DFT results

We ran r2SCAN+rVV10 on the P21/c monoclinic phase of HfO<sub>2</sub> with Eu dopants at 6.25% of cation sites and charge-neutralizing O vacancies at 1.56% of sites (zero stress, one Hf<sub>30</sub>Eu<sub>2</sub>O<sub>63</sub> special quasirandom structure (SQS)) (remark: not checked against measurements) and found that its total energy relative to the ferroelectric orthorhombic phase (Pca21) is -27.7 meV per formula unit.
When Ca,Ta co-doped antipolar orthorhombic Pbca HfO<sub>2</sub> with 6.25% Ca and 12.5% Ta on the cation sites (zero stress, one Hf<sub>26</sub>Ta<sub>4</sub>Ca<sub>2</sub>O<sub>64</sub> special quasirandom structure (SQS)) is calculated with LDA (remark: not checked against measurements), the total energy relative to the ferroelectric orthorhombic phase (Pca21) is -15.8 meV per formula unit.
When antipolar orthorhombic (Pbca) Hf0.5Zr0.5O2 with Se on 1.56% of the anion sites (zero stress, one Hf<sub>16</sub>Zr<sub>16</sub>O<sub>63</sub>Se special quasirandom structure (SQS)) is calculated with LDA (remark: not checked against measurements), the total energy relative to the ferroelectric orthorhombic phase (Pca21) is -17.1 meV per formula unit.
When antipolar o-Hf<sub>0.5</sub>Zr<sub>0.5</sub>O<sub>2</sub> (Pbca) with 12.5% Cr cation substitution compensated by 3.12% vacancies on the O sublattice (zero stress, one Hf<sub>14</sub>Zr<sub>14</sub>Cr<sub>4</sub>O<sub>62</sub> special quasirandom structure (SQS)) is calculated with LDA (remark: not checked against measurements), the total energy relative to the ferroelectric orthorhombic phase (Pca21) is -6.3 meV per formula unit.
We ran r2SCAN+rVV10 on HfO<sub>2</sub> with the monoclinic P21/c structure and dual cation substitution by Ba (6.25%) and W (6.25%) (zero stress, one Hf<sub>28</sub>Ba<sub>2</sub>W<sub>2</sub>O<sub>64</sub> special quasirandom structure (SQS)) (remark: not checked against measurements) and found that its total energy relative to the ferroelectric orthorhombic phase (Pca21) is -20.7 meV per formula unit.
When monoclinic (P21/c) Hf0.5Zr0.5O2 with Mg on 6.25% of the cation sites and W on 6.25% of the cation sites (stress-free, one quasi-random Hf14Zr14Mg2W2O64 cell) is calculated with LDA (remark: not checked against measurements), the total energy relative to the ferroelectric orthorhombic phase (Pca21) is -38.3 meV per formula unit.
When the antipolar Pbca polymorph of HfO<sub>2</sub> containing 6.25% aluminum in its cation sublattice and 3.12% hydrogen in its anion sublattice (zero stress, one Hf<sub>30</sub>Al<sub>2</sub>O<sub>62</sub>H<sub>2</sub> special quasirandom structure (SQS)) is calculated with LDA (remark: not checked against measurements), the total energy relative to the ferroelectric orthorhombic phase (Pca21) is -3.7 meV per formula unit.
We ran LDA on tetragonal P42/nmc ZrO<sub>2</sub> with Ba and Mo substituting 3.12% and 3.12% of the cations, respectively (zero stress, one Zr<sub>30</sub>BaMoO<sub>64</sub> special quasirandom structure (SQS)) (remark: the same calculation in r2SCAN+rVV10 missed its lab check) and found that its total energy relative to the ferroelectric orthorhombic phase (Pca21) is -7.0 meV per formula unit.
When Ho-doped orthorhombic Pbcn HfO<sub>2</sub> with 6.25% of cation sites doped and charge-compensating O vacancies on 1.56% of O sites (zero stress, one Hf<sub>30</sub>Ho<sub>2</sub>O<sub>63</sub> special quasirandom structure (SQS)) is calculated with HSE06 on r2SCAN+rVV10 geometries (remark: not checked against measurements), the total energy relative to the ferroelectric orthorhombic phase (Pca21) is 30.3 meV per formula unit.
We ran r2SCAN+rVV10 on antipolar orthorhombic (Pbca) HfO2 with La on 6.25% of the cation sites and compensating vacancies on 1.56% of the O sites, with the dopants filling adjacent cation planes in turn, normal to the polar phase's b axis (stress-free, Hf30La2O63 cell) (remark: not checked against measurements) and found that its total energy relative to the ferroelectric orthorhombic phase (Pca21) is -17.9 meV per formula unit.
We ran HSE06 on r2SCAN+rVV10 geometries on antipolar o-Hf<sub>0.5</sub>Zr<sub>0.5</sub>O<sub>2</sub> (Pbca) with 6.25% Ag cation substitution compensated by 4.69% vacancies on the O sublattice (zero stress, one Hf<sub>15</sub>Zr<sub>15</sub>Ag<sub>2</sub>O<sub>61</sub> special quasirandom structure (SQS)) (remark: not checked against measurements) and found that its total energy relative to the ferroelectric orthorhombic phase (Pca21) is -6.8 meV per formula unit.
We ran r2SCAN+rVV10 on tetragonal P42/nmc ZrO<sub>2</sub> with Ba and Ta substituting 6.25% and 12.5% of the cations, respectively (zero stress, one Zr<sub>26</sub>Ta<sub>4</sub>Ba<sub>2</sub>O<sub>64</sub> special quasirandom structure (SQS)) (remark: this method missed its lab check; the tetragonal cell is distorted, and is tetragonal only on average) and found that its total energy relative to the ferroelectric orthorhombic phase (Pca21) is -15.9 meV per formula unit.
We ran HSE06 on r2SCAN+rVV10 geometries on centrosymmetric orthorhombic (Pbcn) HfO<sub>2</sub> with Sc dopants on 9.38% and P dopants on 9.38% of the metal sites (zero stress, one Hf<sub>26</sub>Sc<sub>3</sub>P<sub>3</sub>O<sub>64</sub> special quasirandom structure (SQS)) (remark: not checked against measurements) and found that its total energy relative to the ferroelectric orthorhombic phase (Pca21) is 39.0 meV per formula unit.
When Sr,Mo co-doped antipolar orthorhombic Pbca ZrO<sub>2</sub> with 3.12% Sr and 3.12% Mo on the cation sites (zero stress, one Zr<sub>30</sub>SrMoO<sub>64</sub> special quasirandom structure (SQS)) is calculated with PBEsol (remark: not checked against measurements), the total energy relative to the ferroelectric orthorhombic phase (Pca21) is -12.7 meV per formula unit.
We ran LDA on antipolar orthorhombic (Pbca) Hf0.75Zr0.25O2 with Si on 6.25% of the cation sites (stress-free, one quasi-random Hf23Zr7Si2O64 cell) (remark: not checked against measurements) and found that its total energy relative to the ferroelectric orthorhombic phase (Pca21) is 7.5 meV per formula unit.
When Y,W co-doped antipolar orthorhombic Pbca Hf<sub>0.5</sub>Zr<sub>0.5</sub>O<sub>2</sub> with 12.5% Y and 6.25% W on the cation sites (zero stress, one Hf<sub>13</sub>Zr<sub>13</sub>Y<sub>4</sub>W<sub>2</sub>O<sub>64</sub> special quasirandom structure (SQS)) is calculated with HSE06 on r2SCAN+rVV10 geometries (remark: not checked against measurements), the total energy relative to the ferroelectric orthorhombic phase (Pca21) is 1.2 meV per formula unit.
When Mg,W co-doped antipolar orthorhombic Pbca Hf<sub>0.5</sub>Zr<sub>0.5</sub>O<sub>2</sub> with 3.12% Mg and 3.12% W on the cation sites (zero stress, one Hf<sub>15</sub>Zr<sub>15</sub>MgWO<sub>64</sub> special quasirandom structure (SQS)) is calculated with LDA (remark: not checked against measurements), the total energy relative to the ferroelectric orthorhombic phase (Pca21) is -16.0 meV per formula unit.
We ran HSE06 on r2SCAN+rVV10 geometries on Hf<sub>0.5</sub>Zr<sub>0.5</sub>O<sub>2</sub> with the monoclinic P21/c structure and dual cation substitution by Sc (12.5%) and W (6.25%) (zero stress, one Hf<sub>13</sub>Zr<sub>13</sub>Sc<sub>4</sub>W<sub>2</sub>O<sub>64</sub> special quasirandom structure (SQS)) (remark: not checked against measurements) and found that its total energy relative to the ferroelectric orthorhombic phase (Pca21) is -69.3 meV per formula unit.
We ran HSE06 on r2SCAN+rVV10 geometries on antipolar Hf<sub>0.5</sub>Zr<sub>0.5</sub>O<sub>2</sub> (orthorhombic, Pbca, No. 61) with cation-site occupancies of 3.12% La and 3.12% Gd and a compensating O-site vacancy fraction of 1.56% (zero stress, one Hf<sub>15</sub>Zr<sub>15</sub>LaGdO<sub>63</sub> special quasirandom structure (SQS)) (remark: not checked against measurements) and found that its total energy relative to the ferroelectric orthorhombic phase (Pca21) is -9.2 meV per formula unit.
When the antipolar Pbca polymorph of HfO<sub>2</sub> containing 3.12% yttrium in its cation sublattice and 1.56% hydrogen in its anion sublattice (zero stress, one Hf<sub>31</sub>YO<sub>63</sub>H special quasirandom structure (SQS)) is calculated with PBEsol (remark: not checked against measurements), the total energy relative to the ferroelectric orthorhombic phase (Pca21) is -14.3 meV per formula unit.
When HfO<sub>2</sub> with the monoclinic P21/c structure and dual cation substitution by La (6.25%) and P (6.25%) (zero stress, one Hf<sub>28</sub>La<sub>2</sub>P<sub>2</sub>O<sub>64</sub> special quasirandom structure (SQS)) is calculated with LDA (remark: not checked against measurements; the polar phase is strongly distorted), the total energy relative to the ferroelectric orthorhombic phase (Pca21) is -37.4 meV per formula unit.
When Ti-doped tetragonal Hf<sub>0.75</sub>Zr<sub>0.25</sub>O<sub>2</sub> (P42/nmc) with 6.25% of the cation sites substituted (zero stress, one Hf<sub>23</sub>Zr<sub>7</sub>Ti<sub>2</sub>O<sub>64</sub> special quasirandom structure (SQS)) is calculated with r2SCAN+rVV10 (remark: this method missed its lab check), the total energy relative to the ferroelectric orthorhombic phase (Pca21) is 51.5 meV per formula unit.
We ran r2SCAN on non-polar orthorhombic (Pbcn) HfO2 with S on 3.12% of the anion sites (variable-cell relaxation to zero stress, Hf<sub>32</sub>O<sub>62</sub>S<sub>2</sub> supercell) (remark: not checked against measurements) and found that its total energy relative to the ferroelectric orthorhombic phase (Pca21) is -13.9 meV per formula unit.
We ran LDA on HfO<sub>2</sub> with the monoclinic P21/c structure and dual cation substitution by Sc (3.12%) and V (3.12%) (zero stress, one Hf<sub>30</sub>ScVO<sub>64</sub> special quasirandom structure (SQS)) (remark: not checked against measurements) and found that its total energy relative to the ferroelectric orthorhombic phase (Pca21) is -50.3 meV per formula unit.
We ran r2SCAN on Ba,Ta co-doped antipolar orthorhombic Pbca Hf<sub>0.5</sub>Zr<sub>0.5</sub>O<sub>2</sub> with 3.12% Ba and 6.25% Ta on the cation sites (zero stress, one Zr<sub>15</sub>Hf<sub>14</sub>Ta<sub>2</sub>BaO<sub>64</sub> special quasirandom structure (SQS)) (remark: not checked against measurements) and found that its total energy relative to the ferroelectric orthorhombic phase (Pca21) is -13.8 meV per formula unit.
We ran LDA on Ti-doped monoclinic Hf<sub>0.25</sub>Zr<sub>0.75</sub>O<sub>2</sub> (P21/c) with 6.25% of cation sites substituted (zero stress, one Zr<sub>23</sub>Hf<sub>7</sub>Ti<sub>2</sub>O<sub>64</sub> special quasirandom structure (SQS)) (remark: not checked against measurements) and found that its total energy relative to the ferroelectric orthorhombic phase (Pca21) is -45.2 meV per formula unit.
When the antipolar Pbca polymorph of ZrO<sub>2</sub> containing 3.12% aluminum in its cation sublattice and 1.56% hydrogen in its anion sublattice (zero stress, one Zr<sub>31</sub>AlO<sub>63</sub>H special quasirandom structure (SQS)) is calculated with LDA (remark: not checked against measurements), the total energy relative to the ferroelectric orthorhombic phase (Pca21) is -6.7 meV per formula unit.
When tetragonal (P42/nmc) Hf0.25Zr0.75O2 with Si on 6.25% of the cation sites (stress-free, one quasi-random Zr23Hf7Si2O64 cell) is calculated with PBEsol (remark: the same calculation in r2SCAN+rVV10 missed its lab check; a more distorted form of the stress-free polar phase is lower), the total energy relative to the ferroelectric orthorhombic phase (Pca21) is -25.6 meV per formula unit.
When HfO<sub>2</sub> with the monoclinic P21/c structure and dual cation substitution by Sc (9.38%) and V (9.38%) (zero stress, one Hf<sub>26</sub>Sc<sub>3</sub>V<sub>3</sub>O<sub>64</sub> special quasirandom structure (SQS)) is calculated with HSE06 on r2SCAN+rVV10 geometries (remark: not checked against measurements), the total energy relative to the ferroelectric orthorhombic phase (Pca21) is -54.6 meV per formula unit.
We ran HSE06 on r2SCAN+rVV10 geometries on Sr,Nb co-doped antipolar orthorhombic Pbca HfO<sub>2</sub> with 6.25% Sr and 12.5% Nb on the cation sites (zero stress, one Hf<sub>26</sub>Nb<sub>4</sub>Sr<sub>2</sub>O<sub>64</sub> special quasirandom structure (SQS)) (remark: not checked against measurements) and found that its total energy relative to the ferroelectric orthorhombic phase (Pca21) is -7.1 meV per formula unit.
When tetragonal P42/nmc HfO<sub>2</sub> with La and V substituting 6.25% and 6.25% of the cations, respectively (zero stress, one Hf<sub>28</sub>La<sub>2</sub>V<sub>2</sub>O<sub>64</sub> special quasirandom structure (SQS)) is calculated with r2SCAN (remark: the same calculation in r2SCAN+rVV10 missed its lab check; the tetragonal cell is distorted, and is tetragonal only on average), the total energy relative to the ferroelectric orthorhombic phase (Pca21) is -19.0 meV per formula unit.
We ran r2SCAN on tetragonal (P42/nmc) Hf0.5Zr0.5O2 with Ge on 3.12% of the cation sites and Ti on 3.12% of the cation sites (stress-free, one quasi-random Hf15Zr15GeTiO64 cell) (remark: the same calculation in r2SCAN+rVV10 missed its lab check) and found that its total energy relative to the ferroelectric orthorhombic phase (Pca21) is 20.1 meV per formula unit.